Computed values

At the r2SCAN+rVV10 level, orthorhombic Ca2SnO4 (Pbam) shows an enthalpy of formation of -2.80 eV atom⁻¹.
At the HSE06 level, Cd substituting for Y in rock-salt YN (Fm-3m) (1 in 16) shows a calculated max. energy gap near EF of 1.119 eV, a calculated highest occupied to lowest unoccupied eigenvalue gap of 0.000 eV, a net magnetic moment of the simulation cell (spin only) of 1 μ_B and a maximum atom-resolved spin moment of 0.115 μ_B. In experiments on undoped YN (Fm-3m), the band gap is 1.5 eV.
At the HSEsol level, the (110) surface of RuPdGa2 (P4/mmm) (8.6 Å film) shows a density of states within about 0.2 eV of the Fermi energy of 0.281 states/eV per atom.
At the rigid-ion Morse (force field) level, monoclinic Sc2SiGeO7 (P21) shows a bulk modulus B of 143 GPa.
According to r2SCAN+SOC, a Pb atom occupying an Al lattice site (PbAl) (site 1 of 3) in hexagonal WAl5 (P6322) (site fraction 1/40) has a density of states within about 0.4 eV of the Fermi energy of 0.195 states/eV per atom.
At the HISS level, a (10-10) slab of ScZr2Zn6 (thickness ≈ 13 Å, indexed as {11-20} in the underlying hexagonal cell) shows a calculated Eg of 0.00 eV.
According to HSE06, the (11-20) surface of Pb2SnSeTe2 (P3m1) (8.9 Å film) has an E_vac − E_CBM of 3.56 eV.
At the rMS-RPBEl level, orthorhombic Zr5TaCoGa2 (Ama2) (far configuration) (remark: doubtful: it includes the strain energy of another functional's geometry) shows an energy change ΔE on forming the pair from isolated defects of 0.032 eV.
According to HSE06, a neutral Al-site vacancy (VAl) in tetragonal Sc2CuAl (P4/mmm) (vs. pure elements, 32 atoms/cell) (remark: doubtful: it includes the strain energy of another functional's geometry) has an E_form of 2.08 eV.
At the optPBE-vdW level, a (010) slab of monoclinic MgPb4Se5 (C2/m) (d_slab = 8.4 Å) shows an ionization potential of 4.97 eV.
At the LDA level, a (110) slab of tetragonal Mn3Co5Ni2 (P4/mmm) (d_slab = 5.2 Å) (remark: not the ground state) shows a density of states within about 0.2 eV of the Fermi energy of 1.372 states/eV per atom, a spin polarization P close to the Fermi level of -41.68 % and a maximum atom-resolved spin moment of 3.791 μ_B.
At the PBEsol level, hexagonal Mn4AlC2As (P-6m2) (remark: without LO-TO splitting) shows a maximum zone-center phonon frequency (no LO-TO splitting) of 638 1/cm.
At the r2SCAN+rVV10 level, a Nb atom occupying a Si lattice site (NbSi) in monoclinic La2SiO5 (site fraction 1/4) shows a net magnetic moment of the simulation cell (spin only) of 1 μ_B and a maximum atom-resolved spin moment of 0.307 μ_B.
According to r2SCAN+SOC, Zr3Ti2Ag (P4/mmm) has a volume per atom of 20.2 A^3/atom.
At the PBEsol level, Mn2ZrGe2 (I4/mmm) (remark: without LO-TO splitting) shows a maximum zone-center phonon frequency (no LO-TO splitting) of 323 1/cm.
At the MACE-MPA-0 (machine-learned potential) level, a neutral H interstitial in Y3Ir2In4 (P-6) (27-atom cell, from the pure elements) shows an E_form of -0.42 eV.